## gas-phase ion-pair formation e⁻ + SiF2(OEt) → SiF2⁻ + OEt⁺ (rearranged) + e⁻
ωB97M-V//ωB97X-D3(BJ) results
remark: not checked against measurements
0 K thermochemical threshold energy: 8.68 eV

## gas-phase electron-impact dissociative ionization SbF3 + e⁻ → F⁺ + SbF2 + 2e⁻
PBE0-D3(BJ)//ωB97X-D3(BJ) results
remark: not checked against measurements
0 K thermochemical threshold energy: 22.25 eV

## the gas-phase dissociative electron attachment e⁻ + MoCl2(OMe) → MoCl2⁻ + OCH3
CCSD(T)//ωB97X-D3(BJ) results
remark: not checked against measurements
0 K thermochemical threshold energy: 1.50 eV

## gas-phase dissociative electron attachment e⁻ + BMeF2 → BF2 + CH3⁻
B2GP-PLYP-D3(BJ)//ωB97X-D3(BJ) results
remark: not checked against measurements
0 K thermochemical threshold energy: 4.64 eV